First-principles data

At the HISS level, an AsGaIn≡As• centre near the interface of Al2O3 on As-terminated In0.5Ga0.5As(001) (1.3 Å into the In0.5Ga0.5As from interface 1, the upper As-terminated (001) face of In0.5Ga0.5As against Al2O3, total charge 0, reaction: As-H + HCl → As-Cl + H2) (remark: one path at one site in one model; a lower spin state wasn't relaxed; not checked against measurements) shows a reaction energy from separated reactants to separated products of 0.18 eV.